Calculated properties

Ge-I, C_Ge–C_Ge pair, μ_tot(q = 0) = 0 μB, μ_tot(q = -1) = 1 μB by DD-r2SCAN (remark: the pair isn't bound at some charges; one vibration describes it poorly; such barriers missed their lab check, and real ones can be far lower) => classical capture barrier from the configuration-coordinate curves (hole capture at charge -1) 0.13 eV
clean Ti(0001) single-crystal surface, ordered monolayer of the thiol C18H38S (R-SH → RS* + ½ H2, R = octadecyl) by optB88-vdW on rev-vdW-DF2 geometries (remark: not checked against measurements; r2SCAN+rVV10's magnetism here may be an artefact; a small difference, which magnifies errors; at one density or more, without spin, though the layer may be magnetic) => reaction energy per added molecule (on going from 3.85 to 4.49 per nm², negative if favourable) -4.1 eV, reaction energy per added molecule (on going from 4.49 to 5.39 per nm², negative if favourable) -5.2 eV
short-circuited TiN(111)/Hf0.5Zr0.5O2(001)/TiN(111) capacitor with a polar Pca2_1 film and Ti-terminated electrodes, 8 cation planes thick, ordered alloy, rock-salt TiN strained to fit the film, single domain, polarization counted from cubic fluorite, with Sn in place of all the outermost cations at its top interface, polarized away from the top interface by r2SCAN+rVV10 (remark: the same calculation in HSE06 missed its lab check; an interface reacted; the film became distorted at an interface) => electron barrier (interface that the polarization points away from) 2.59 eV, electron barrier (interface that the polarization points toward) 0.65 eV, hole barrier (interface that the polarization points away from) 2.00 eV, hole barrier (interface that the polarization points toward) 3.94 eV
dissociation of Si2H6* into SiH3SiH2* and H* on the Si-terminated C54 TiSi2(111) surface precovered with 5.9 I atoms/nm², lateral cell area: 1.36 nm² by harmonic transition-state theory on RPBE//rev-vdW-DF2 (remark: the surface itself rearranges; the layer rearranges into a higher form than its reference, and a lower one may exist; the layer has a lower arrangement that the search missed) => log10 of the backward rate constant in s⁻¹ (300 °C, per site at unit coverages) 9.4
uncovered amorphous HfO2 surface, etch step *HfBr + HBr(g) → *HfBr-Br + H (on 1 O) (HBr splitting its H-Br bond; once the site has reacted with 1 HBr), A = 1.19 nm² per surface cell by rev-vdW-DF2//r2SCAN+rVV10 (remark: not checked against measurements; one patch of a glass that a learned potential made; the product is barely a minimum) => reaction energy (from the separated reactants to the product) 0.17 eV
fragmentation of surface-bound Ru(CO)4 into surface-bound Ru(CO)3 and CO on aluminum-terminated RuAl(100) with 14.9 predeposited aluminum atoms per square nanometer, lateral cell area: 1.07 nm² by harmonic transition-state theory on r2SCAN+rVV10//rev-vdW-DF2 (remark: the same calculation in rev-vdW-DF2 missed its lab check on clean surfaces' barriers; the layer is metastable; may be too fast, as any rise to the separated fragments isn't counted) => log10 of the forward rate constant in s⁻¹ (200 °C) 12.2, log10 of the forward rate constant in s⁻¹ (300 °C) 12.3, log10 of the forward rate constant in s⁻¹ (400 °C) 12.4, log10 of the reaction probability per collision from the gas (300 °C) 0.0
defective monoclinic ZrO2 (P21/c) containing non-charge-compensated O vacancies, 1.56% of O sites, Zr32O63 supercell in its lowest-energy orientation, clamped to the +2% biaxially strained (001) plane of the polar phase by r2SCAN+rVV10 (remark: not checked against measurements) => energy relative to the polar Pca21 film -57.9 meV per formula unit
step in which adsorbed CH2CH and adsorbed O react to give adsorbed CH2C and adsorbed OH on Ir(100) by harmonic transition-state theory on rev-vdW-DF2 (remark: this method missed its lab check on barriers) => log10 of the forward rate constant in s⁻¹ (200 °C, per site at unit coverages) 5.1, log10 of the forward rate constant in s⁻¹ (300 °C, per site at unit coverages) 6.5, log10 of the forward rate constant in s⁻¹ (400 °C, per site at unit coverages) 7.5, log10 of the backward rate constant in s⁻¹ (300 °C, per site at unit coverages) 4.8
anatase TiO2 supercell of 16 formula units with 1 Dy substituting for Ti and 1 F for O, most stable configuration found, fully relaxed, Pm symmetry, ideal anatase axes, a ≤ b by PBEsol (remark: not checked against measurements; functionals give different space groups; the cell is polar, so this may be a frozen ferroelectric's response; includes local shifts around the defects) => ionic polarization from formal charges 2.3 μC/cm²
hydroxylated α-Al2O3(0001), with 15.3 bridging OH per nm², O atom (in C6H14O3V; bonded to C and V; accepting an H bond from O; one of 2 alike) of the adsorbed product of the step O-H* + VO(OiPr)3 → O-VO(OiPr)2* + iPrOH, coverage 0.73 per nm² by r2SCAN on r2SCAN+rVV10 geometries (remark: the product may have lower forms) => Bader charge of O (ground state) -1.09 e, Bader charge of O (with the core hole, counting its charge) -0.68 e, adsorbate's gain of Bader electrons with the core hole (which overstates the charge transfer) 0.22
a free-standing (001) film of 6 cation layers cut from monoclinic (P21/c) HfO2, 2×1 cell, bare, doped with 1 Al for Hf and 1 F for O per 53 Å² cell, dopants in the middle layers by r2SCAN+rVV10 (remark: not checked against measurements) => mean change on doping in the bond vectors of cation layer 1 (counted from the surface, mean of both faces) 0.03 Å, mean change on doping in the bond vectors of cation layer 2 (counted from the surface, mean of both faces) 0.06 Å, mean change on doping in the bond vectors of cation layer 3 (counted from the surface, mean of both faces) 0.14 Å
gas-phase ion-pair formation e⁻ + IrCp(CO)(NCMe) → IrCp(NCMe)⁻ + CO⁺ + e⁻, NCMe: acetonitrile by ωB97M-V//ωB97X-D3(BJ) (remark: not checked against measurements) => thermochemical threshold energy at 0 K 15.17 eV
vitreous Hf2Si2O5N2, reaction Hf-O + HBr → Hf-Br + H-O of one molecule with one Hf-O bond, at one 2.05 Å bond picked for a low transition state, with the attacked Hf bonded to 4 O and 1 N, and the leaving O to 1 Si and 1 Hf at an angle of 139° to the bond, before the molecule comes by r2SCAN+rVV10 (remark: a learned potential made the glass) => Bader charge of the attacked Hf 2.64 e, Bader charge of the leaving O -1.50 e
Al0.25Ga0.75N capped with Si3N4 on its polar surfaces, N atom (bonded to 4 Si at 1.78 to 1.95 Å; 3.5 Å from the defect's centre; 3.5 Å into the amorphous Si3N4 from the interface at the metal face (0001) of Al0.25Ga0.75N) at an N vacancy (charge +3; 5.3 Å into the amorphous Si3N4 from the interface at the N face (000-1) of Al0.25Ga0.75N) in a stack by r2SCAN ΔSCF on HSE06 geometries (remark: atoms' shifts narrowly missed their lab check; one small model of the interface; includes a wider rearrangement of the stack; atoms move off their sites; includes this model's interface dipole) => core-level N 1s binding-energy shift (relative to the mean line inside the Al0.25Ga0.75N without the defect) 2.47 eV
a free-standing (010) film of 6 cation layers cut from polar orthorhombic (Pca21) Hf0.5Zr0.5O2, polar axis c, Hf and Zr in alternate planes, 2×1 cell, bare, doped with 2 La for Hf and 1 O vacancy per 53 Å² cell, dopants in the outermost cation layer by one-shot HSE06 on r2SCAN+rVV10 orbitals and geometries (remark: not checked against measurements; includes a lasting rearrangement of the host; the k-mesh can miss a band edge) => ionisation energy (face near the dopants) 6.63 eV, ionisation energy (far face) 8.84 eV, electron affinity (face near the dopants) 1.39 eV, electron affinity (far face) 3.60 eV, calculated band gap (counting any surface states) 5.24 eV
Co(10-10) (space group P63/mmc), non-reconstructed, terrace with the narrow spacing between its top two layers by r2SCAN+rVV10 on rescaled PBEsol geometries (remark: not checked against measurements) => surface energy 2.68 J/m² [measured: Co (phase not stated): mean surface energy 1.95 J/m² (at melting point)]
Si3Ge (P-4m2) doped with bismuth to 1.9×10²⁰ cm⁻³ (0.521% of the silicon sites), ordered-alloy crystal, periodically repeated neutral dopant, C2v site next to 2 Si and 2 Ge, fixed undoped r2SCAN cell, no spin–orbit coupling by LAK on r2SCAN geometries (remark: not checked against measurements; another form is close in energy, and other methods may prefer it) => shift of the valence band edge on doping (aligned at the host's cores) -0.006 eV, spectral weight kept by the valence band edge 99 %, share of the valence band edge on Bi 0.5 %, shift of the conduction band edge on doping (aligned at the host's cores) -0.017 eV, spectral weight kept by the conduction band edge 100 %, share of the conduction band edge on Bi 0.6 %
Si(100)-(2×1), with one NH2 and one H on each dimer, and every NH2 on the same side of the row, reaction N-H* + Ti(NMe2)4 → N-Ti(NMe2)3* + HNMe2 (first ligand exchange), 1.18 nm² cell by r2SCAN+rVV10 => H-N distance at the transition state (a bond that the reaction forms) 1.31 Å, Ti-N distance at the transition state (a bond that the reaction forms) 2.34 Å, N-H distance at the transition state (a bond that the reaction breaks) 1.29 Å, Ti-N distance at the transition state (a bond that the reaction breaks) 2.11 Å, lower bound on the transition state's imaginary frequency 1219 cm-1
reaction Al(EtCp)(CH3)2* → Al(EtCp)(CH3)* + CH3* on Al-terminated NiAl(100) by harmonic transition-state theory on RPBE//rev-vdW-DF2 (remark: an adsorbate's ring lies on the surface, and has nearly left its metal) => log10 of the forward rate constant in s⁻¹ (200 °C) 8.1, log10 of the forward rate constant in s⁻¹ (300 °C) 9.0, log10 of the forward rate constant in s⁻¹ (400 °C) 9.6, log10 of the backward rate constant in s⁻¹ (300 °C, per site at unit coverages) 4.6
4H-SiC(000-1) (top C atoms each bonded to one H) after replacing 12.2 H/nm² with I, A = 0.98 nm² per surface cell by r2SCAN+rVV10 (remark: a rebuilt layer, which a real surface needn't reach; on the hexagonally stacked one of this polytype's two terraces; this method missed its lab check on level shifts) => highest occupied level of the slab's upper half (relative to vacuum) -5.25 eV, lowest unoccupied level of the slab's upper half (relative to vacuum) -3.94 eV
substitutional Ru on Si sites at the (114)[1-10] symmetric tilt grain boundary of C11b-MoSi2, 0.81 nm² per solute atom by r2SCAN (remark: not checked against measurements; may not be fully relaxed; the host has moments that may be an artifact; the fracture surfaces are metastable) => Rice-Wang change in the work of separation per solute atom (negative if embrittling) (solute left where the cleavage finds it) 1.91 eV, change in the work of separation per area (solute left where the cleavage finds it) 0.38 J/m², free-surface segregation energy from a substitutional site in bulk MoSi2 (negative if bound) (solute left where the cleavage finds it) -2.15 eV
GaAlSb2 (space group P-4m2), C_Al defect, alloy with ordered site occupancies by r2SCAN+rVV10 with HSE06 band edges (remark: spin-orbit coupling matters here, and is left out; a charge may not be stable; this method missed its lab check) => transition level above valence band (0/-1) 1.00 eV, transition level below conduction band (0/-1) 0.10 eV
amorphous GaZnO_x (Ga/Zn = 1/5), O atom (bonded to 1 Ga and 3 Zn at 1.89 to 2.08 Å), quenched structure 6, no defects by r2SCAN with semicore states (remark: such values missed their lab check; a learned potential made the glass) => quadrupole coupling C_Q of ¹⁷O 2.05 MHz
SiH3SiHSiH3 on the Si-terminated IrSi(011) surface (axes b < a < c) with a precoverage of 5.1 F per nm², lateral cell area: 1.57 nm² by r2SCAN+rVV10//rev-vdW-DF2 (remark: the same calculation in rev-vdW-DF2 missed its lab check on clean surfaces; a bond is so stretched that an adsorbate may be little more than its pieces; an adsorbed state may be short-lived) => formation energy (against SiH4(g) and H2(g)) -2.56 eV
amorphous InGaZnO4 (cooled at 3 K/ps), O atom (neighbours Ga at 1.90 Å (which has 4 O), Ga at 1.98 Å (5 O), In at 2.20 Å (5 O), In at 2.23 Å (5 O); 2.24 Å from the defect) at an O vacancy (charge +2; the missing O was bonded to 3 In; nearest metals In at 1.9 Å, In at 2.3 Å, In at 2.3 Å, Ga at 3.0 Å and Ga at 3.5 Å) by r2SCAN with a full core hole (remark: such values missed their lab check; a learned potential made the glass) => shift of the onset of the O K-edge absorption (relative to the same atom without the defect) 0.00 eV, shift of the centroid of the O K-edge absorption (relative to the same atom without the defect) -0.39 eV
interstitial hydrogen near the interface between Si2N2O and Si(001), host a-Si2N2O, depth from interface 2: 0.1 Å, bonded neighbors: 1 N at q = +1, 1 Si at q = -1 by HSE06 (remark: one site in one model; a metastable level; its depth differs with its charge; this method missed its lab check) => transition level above valence band of Si (0/-1) 0.47 eV, transition level below conduction band of Si (0/-1) 0.65 eV, transition level above valence band of amorphous Si2N2O (0/-1) 2.25 eV, transition level below conduction band of amorphous Si2N2O (0/-1) 2.76 eV
Mo3Al (space group Pm-3n), C trapped at a vacancy of Mo by r2SCAN (remark: not checked against measurements) => log10 of the vacancies per host atom needed to trap half of the C (100 °C) -24.8, log10 of the vacancies per host atom needed to trap half of the C (400 °C) -14.1, log10 of the vacancies per host atom needed to trap half of the C (800 °C) -9.1
gaseous SiMe2I2, name: diiododimethylsilane by G0W0@ωB97X-D3(BJ)//ωB97X-D3(BJ) => binding energy of occupied level 1 (counted from the highest, with levels of like energy grouped) 9.5 eV, binding energy of occupied level 2 (counted from the highest, with levels of like energy grouped) 9.8 eV, binding energy of occupied level 3 (counted from the highest, with levels of like energy grouped) 9.8 eV, binding energy of occupied level 4 (counted from the highest, with levels of like energy grouped) 10.1 eV, binding energy of occupied level 5 (counted from the highest, with levels of like energy grouped) 11.4 eV, binding energy of occupied level 6 (counted from the highest, with levels of like energy grouped) 11.8 eV
CH3N(CH3)CH2CHCH2 surface species on a Ni2Al3(10-11) slab with aluminum termination by detailed balance with unit sticking on RPBE//rev-vdW-DF2 (remark: the same calculation in rev-vdW-DF2 missed its lab check on binding energies) => log10 of the desorption rate constant in s⁻¹ (200 °C) 5.9, log10 of the desorption rate constant in s⁻¹ (300 °C) 8.4, log10 of the desorption rate constant in s⁻¹ (400 °C) 10.0
H transfer to the surface (SiH2I2* → SiHI2* + H*) on the Si-terminated NbSi2(10-12) slab with a preadsorbed F layer of 16.3 atoms nm⁻², lateral cell area: 1.53 nm² by optB88-vdW//rev-vdW-DF2 (remark: the same calculation in rev-vdW-DF2 missed its lab check on clean surfaces' barriers; the layer has a lower arrangement that the search missed; the surface itself rearranges; the layer rearranges into a higher form than its reference, and a lower one may exist; may include a further rebuilding of the surface; only an estimate, as no saddle converged) => energy of the transition state relative to the gas-phase reactant 1.60 eV
low-cristobalite SiO2(101) carrying 4.9 single silanol (≡Si–OH) sites per nm², etch step (*O)3Si(NH2) + H2O(g) → (*O)2Si(NH2)(OH) + *OH (H2O breaking the Si-O back bond), 1.63 nm² slab model by transition-state theory on r2SCAN+rVV10 (remark: this method missed its lab check on barriers) => log10 of the rate constant of crossing the barrier in s⁻¹ (from the adsorbed state, 25 °C) -17.4, log10 of the rate constant of crossing the barrier in s⁻¹ (from the adsorbed state, 250 °C) -4.7, log10 of the rate constant of crossing the barrier in s⁻¹ (from the adsorbed state, 600 °C) 2.1
O_i at the (011) twin boundary in MnP-type NiSi, 0.66 nm² per solute atom by r2SCAN (remark: not checked against measurements) => Rice-Wang change in the work of separation per solute atom (negative if embrittling) (solute at its most stable site on either fracture surface) -2.40 eV, change in the work of separation per area (solute at its most stable site on either fracture surface) -0.58 J/m², free-surface segregation energy from its most stable form, which pushes one Ni off its site into an interstice, in bulk NiSi (negative if bound) (solute at its most stable site on either fracture surface) -2.88 eV